DFT results

Rh7 Sn3 in #12, (11-2) slab | r2SCAN meta-GGA (remark: on (11−2), next to Rh) | r2SCAN E_act for H2O_ads dissociation 0.95 eV | dissociative adsorption barrier of gas-phase H2O (r2SCAN) 0.48 eV | r2SCAN saddle-point energy for H2O dissociation 0.484 eV
Ho3 Sr2 Te6 in #12, (10-1) slab | r2SCAN meta-GGA (remark: on (10−1), O next to Ho, H to Te) | r2SCAN E_act for H2O_ads dissociation 1.04 eV | dissociative adsorption barrier of gas-phase H2O (r2SCAN) 0.13 eV | r2SCAN saddle-point energy for H2O dissociation 0.131 eV